First-principles data

compound & symmetry & functional & energy of mixing from Ga4As3Bi and Ga4P3Bi in the P-43m structure [meV/atom] \\
\hline
Ga$_4$As$_2$PBi & P-42m, #111 & HSE06 hybrid DFT & 2.465 \\